compound; case; theory; remark; result
La-for-Ti substitution in a monoclinic ZrO2(010) stack with TiN(001) electrodes on both sides and 5.5 extra O per nm²; site in the electrode's interface layer (interface 1), CN(N) = 5, CN(O) = 1, 9.2×10¹³ cm⁻²; PBEsol; "one site in one model; not checked against measurements"; formation energy for an electron chemical potential equal to the electrode Fermi level, using double-hcp La and hcp Ti as elemental references 0.86 eV
extra H atom at an interstitial site in an Pt(111)/a-HfO2/Pt(111) sandwich; interface #1, 1.9 Å from the electrode's outermost atomic layer, 9.9×10¹³/cm²; LAK; "one site in one model; run without spin; not checked against measurements"; defect formation energy at the electrode Fermi level, referenced to H2 molecules -0.76 eV
O vacancy in a stack of orthorhombic Hf0.5Zr0.5O2 between TiN(111) electrodes; interface #2, 1.4 Å from the electrode's outermost atomic layer, first shell of 2 Hf and 3 Ti, 6.3×10¹³/cm²; r²SCAN; "one site in one model; far spins add noise; not checked against measurements"; "defect formation energy at the electrode Fermi level, referenced to O2 molecules 5.38 eV; O scavenging energy with the electrode interior taking up this site's O interstitially (negative = energy gain) 6.53 eV; O scavenging energy, site to pre-existing electrode N vacancy (negative if favorable) 0.52 eV; ΔE for O transfer from this site to the nearest interface (negative = exothermic) -0.45 eV"
La at Hf's lattice site in an m-HfO2(010) stack between W(110) electrodes; site 2.6 Å from the electrode's outer plane (interface 1), 5 O neighbours, 9.4×10¹³ /cm²; LAK; "one site in one model; not checked against measurements"; formation energy for an electron chemical potential equal to the electrode Fermi level, using double-hcp La and hcp Hf as elemental references 0.25 eV